DFT results

Task: estimate the r2SCAN+DMFT at 833 K with U = 11.7 eV, J = 0.93 eV and a fixed double counting result for tetragonal nickel aluminum silicide (Ni<sub>6</sub>AlSi) (P4/mmm) (u: 11.7, j: 0.93, double counting: fixed, bands: r2scan, kelvin: 833).
Answer: magnetic-ion share of the DMFT DOS at the gap edge where that share is smaller (0 if gapless or if a wide band sets the gap) 0.00 %

Task: estimate the r2SCAN+DMFT at 600 K with a fixed double counting result for TaNiP (P-62m) (double counting: fixed, bands: r2scan, kelvin: 600).
Answer: magnetic-ion share of the DMFT DOS at the gap edge where that share is smaller (0 if gapless or if a wide band sets the gap) 0.00 %